Simulation summary

crystal	functional	remark	reaction energy at infinite separation of the adsorbed species [eV]
CHC(ads) → C2(ads) + H(ads) on CoSi(100) with mixed Co/Si termination	optB88-vdW//rev-vdW-DF2	not checked against measurements	0.58